Calculated properties

crystal & symmetry & case & functional & remark & result & observed \\
\hline
Ni2Al3 & I4/mmm & - & DFT-r2SCAN & - & theoretical density 5.30 g/cc; ΔE vs. competing phases 114 meV per atom; cohesive energy 4.54 eV/atom; N(E_F) 0.24 per eV per atom & Ni2Al3 (hexagonal, P-3m1): density 4.76 g/cm³ \\
Zr2AlSb2 & P1, triclinic & - & r2SCAN+rVV10 & - & average volume per atom 22 Å3/atom & - \\
Ba2MnAlN3 & P-1, triclinic & - & DFT-r2SCAN & - & net spin moment 0.7 μB/atom & - \\
Pb5HfO8 & P21212, orthorhombic & - & r2SCAN+rVV10 & - & net spin moment 0.0 μB/atom & - \\
BaIn2RuO6 & Pnma, orthorhombic & - & DFT-r2SCAN & - & calculated direct gap E_g^dir 0.39 eV & - \\
CaAg4O3 & P-1 & - & DFT-r2SCAN & - & theoretical density 6.68 g/cc; ΔE vs. competing phases 45 meV per atom; cohesive energy 3.65 eV/atom; N(E_F) 0.13 per eV per atom & - \\
ScInN & P4/nmm, tetragonal & - & PET-MAD, harmonic, on a structure that the potential relaxed and DFT didn't & - & wavenumber of the lowest-lying q = 0 optical phonon computed with an ML potential (negative for an unstable mode) -11 1/cm; maximum phonon frequency at Γ from a machine-learned interatomic potential (no NAC) 615 1/cm; lowest cell-doubling zone-boundary phonon frequency (MLIP, imaginary modes shown as negative) -11 1/cm; MLIP minimum phonon frequency ω_min (negative if imaginary, otherwise 0) -11 1/cm; phonon ω_max (MLIP) 649 1/cm & - \\
Li8Mn3Ti4O15 & Cmc21 & - & r2SCAN+U & - & enthalpy of formation -2.7 eV/atom & - \\
K5Sr3Nb4Mo4O24 & C2, monoclinic & - & DFT-r2SCAN & the magnetic order is undecided & net spin moment 0.0 μB/atom & - \\
FePtBe2 & I4/mmm, tetragonal & - & DFT-r2SCAN & - & theoretical density 10.47 g/cc; ΔE vs. competing phases 63 meV per atom; cohesive energy 4.91 eV/atom; N(E_F) 0.14 per eV per atom & - \\
AgZn2InSe4 & Pmn21, orthorhombic & light: sun, lifetime: 1, gap: HSE06, bands: semilocal & AMSET (on r2SCAN's bands) & - & electron mobility in the cell 626.0 cm²/Vs; μ_h in the photovoltaic cell 31.2 cm²/Vs & - \\
MnZrSe3 & R3c, rhombohedral & - & r2SCAN+rVV10 & - & site magnetic moment (max.) 4.28 μ_B; saturation magnetic polarisation J_s 0.00 T; energetic preference for ferromagnetism over the lowest-lying alternative ordering -72 meV per magnetic atom & - \\
Ti6Fe7Zn5 & R-3m, rhombohedral & - & DFT-r2SCAN & - & bulk modulus K 133 GPa & - \\
Sc2VTe4 & Cm, monoclinic & - & r2SCAN+rVV10 & - & average volume per atom 27 Å3/atom & - \\
Nb3Mn3GaGe2 & P-62m, hexagonal & - & DFT (LDA) & - & theoretical density 8.81 g/cc; ΔE vs. competing phases 47 meV per atom; N(E_F) 0.54 per eV per atom & - \\
MgNi4S5 & P-6m2, hexagonal & - & r2SCAN+rVV10 & - & average volume per atom 15 Å3/atom & - \\
Sr2Al2O5 & P-3m1, trigonal & - & DFT-r2SCAN & - & theoretical density 4.26 g/cc; ΔE vs. competing phases 279 meV per atom; cohesive energy 5.76 eV/atom & - \\
V3Ni2Ge & Fd-3m, cubic & - & DFT-r2SCAN & - & theoretical density 7.36 g/cc; ΔE vs. competing phases 114 meV per atom; cohesive energy 4.74 eV/atom; N(E_F) 0.55 per eV per atom & - \\
Fe7Al27N34 & C222, orthorhombic & - & DFT-r2SCAN & - & average volume per atom 11 Å3/atom & - \\
Cu2CdO4 & Fd-3m & - & DFT-HSE06 & - & calculated VBM–CBM gap 1.4 eV & - \\
VI3 & P63/mcm & - & r2SCAN+U+rVV10 & - & average volume per atom 36 Å3/atom & - \\
Mn3O4F2 & P42/mnm, tetragonal & - & r2SCAN+U & - & average volume per atom 10 Å3/atom & - \\
Ru3Pt3Ga & P4/nmm, tetragonal & - & DFT-r2SCAN & the magnetic order is undecided & site magnetic moment (max.) 1.33 μ_B; saturation magnetic polarisation J_s 0.00 T; absolute spin polarisation at the Fermi level 0.00 %; energetic preference for ferromagnetism over the lowest-lying alternative ordering -1 meV per magnetic atom & - \\
Zr3O & C2/m, monoclinic & - & DFT-r2SCAN & - & enthalpy of formation -1.4 eV/atom & - \\